Simulation summary

We ran r2SCAN+rVV10 on BaSrNi [P21/m] and found that its modulus of the strontium nuclear quadrupole coupling e²Qq/h is 32.4 MHz, its highest zero-field quadrupole resonance frequency of the Sr nuclei is 5.23 MHz, its principal component of the electric field gradient at the nickel site is -1.52 ×10²¹ V/m², its asymmetry parameter η of the Ni EFG tensor is 0.79, its modulus of the nickel nuclear quadrupole coupling e²Qq/h is 5.95 MHz and its highest zero-field quadrupole resonance frequency of the Ni nuclei is 3.27 MHz.